Simulation summary

Formula & Space group & System & Theory & Remark & Ionization energy [eV] & measured \\
\hline
PbZrBr$_{6}$ & P312 & sheet, number of layers: 3 & DFT-LDA & - & 7.11 & - \\
SnSiO$_{4}$(010) slab & Cmmm & slab thickness = 13.0 Å & r2SCAN+rVV10 & - & 7.63 & - \\
Sn$_{3}$GeC$_{4}$ & - & sheet & DFT (PBEsol) & - & 4.69 & - \\
thortveitite-type Y$_{2}$Si$_{2}$O$_{7}$(110) slab & - & slab thickness = 10.8 Å & DFT (r2SCAN) & - & 6.52 & - \\
LiBiSeTe(100) slab & Pmn2$_{1}$ & slab thickness = 6.7 Å & DFT (PBEsol) & - & 4.89 & - \\
K4ZnP2 & R-3m & (11-20) surface, 11.3 Å film & DFT (r2SCAN) & - & 2.73 & - \\
Hf$_{2}$ZrSe$_{6}$ & R$\bar{3}$ & sheet, number of layers: 2 & r2SCAN+D3(BJ)-ATM & - & 5.91 & - \\
MgZnO$_{2}$(11$\bar{2}$0) slab & R3m & slab thickness = 6.5 Å & HSE03 & - & 6.42 & - \\
W$_{2}$SSe$_{3}$ & Pmn2$_{1}$ & sheet, 1 monolayer & r2SCAN+D3(BJ) & doubtful & 5.59 & - \\
GeS & - & neutral germanium vacancy defect in a sheet, cell size N$_{atoms}$ = 32 & DFT (PBE) & - & 5.17 & - \\
SiO$_{2}$(010) slab & Cc & slab thickness = 4.4 Å & DFT (PBE) & - & 8.26 & SiO2 (amorphous): ionisation energy = 9.4 eV \\
3C-SiC(110) slab & - & 15.5 Å film with H-terminated surfaces & DFT (r2SCAN) & - & 5.25 & - \\
BiSbSe$_{3}$ & R3m & sheet, number of layers: 2 & PBE+D3(BJ) & doubtful & 5.42 & - \\
TiCrBr$_{2}$Cl$_{4}$ & - & sheet & DFT (PBE) & - & 5.07 & - \\
Sc$_{2}$CSe(11$\bar{2}$0) slab & R$\bar{3}$m & slab thickness = 7.0 Å & revPBE & - & 3.67 & - \\
ZrSiO$_{4}$(100) slab & I$\bar{4}$m2 & slab thickness = 7.4 Å & DFT (PBEsol) & - & 5.83 & - \\
ScSbSTe2 & - & sheet & DFT (PBEsol) & doubtful & 4.36 & - \\
monoclinic HfO$_{2}$(001) slab & - & slab thickness = 7.9 Å & DFT (r2SCAN) & - & 7.48 & - \\
CsI(001) slab & Fm$\bar{3}$m & slab thickness = 7.8 Å & HSE06+D3(BJ) & - & 6.12 & CsI (Pm-3m): ionisation energy = 6.45 eV (photoelectric threshold) \\
MoO$_{3}$ & - & sheet & HSEsol & - & 9.68 & - \\
Al$_{5}$P$_{2}$As$_{3}$(100) slab & I$\bar{4}$m2 & slab thickness = 4.0 Å & DFT (PBEsol) & - & 5.71 & - \\
GaBi & - & (110) film, ≈11 Å thick, Bi → Sb substitution at the outermost Bi sites & DFT (r2SCAN) & - & 4.48 & - \\
Sn$_{2}$GeS$_{2}$Se$_{4}$ & - & neutral tin-on-selenium antisite (site 3 of 4) in a sheet, cell size N$_{atoms}$ = 27 & DFT-LDA & - & 5.17 & - \\
α-cristobalite GeO2 & P41212 & (001) surface, 5.5 Å film & DFT (PBE) & - & 8.14 & - \\
2H-SnS2 & P-3m1 & sheet, 1 layer & HSE06@PBE & - & 7.31 & SnS2 (P-3m1): ionisation energy = 6.44 eV (single crystal, 300 K, slight surface contamination, possible band bending, XPS) \\
In$_{3}$Al$_{2}$As$_{4}$Sb(11$\bar{2}$0) slab & R3m & slab thickness = 6.5 Å & DFT (PBE) & - & 5.00 & - \\
MgCdAsCl & P3m1 & (11-20) surface, 6.6 Å film & hybrid DFT (HSE06) & - & 5.50 & - \\
InSe & R3m & sheet, 2 layers & HSE06@PBE & - & 6.00 & - \\
MgZnSSe(11$\bar{2}$0) slab & P3m1 & slab thickness = 4.1 Å & PBEsol+D3(BJ) & - & 6.40 & - \\
orthorhombic CaTiO3 & Pnma & (001) surface, 5.3 Å film & DFT (PBE) & - & 6.04 & - \\
Al$_{2}$AsSb(11$\bar{2}$0) slab & R3m & slab thickness = 8.4 Å & DFT (PBEsol) & - & 5.09 & - \\
beta-TaNO(001) slab & - & slab thickness = 10.2 Å & DFT (PBEsol) & - & 6.96 & - \\